DFT results

formula; space group; method; remark; result
Mg2ScAg3; P4/mmm; HSE; -; volume 19.1 Å³/atom
LaWO4; Cmmm; r2SCAN-L; doubtful: a missing or small moment may come from starting with too little spin, or none; calculated band gap 0.00 eV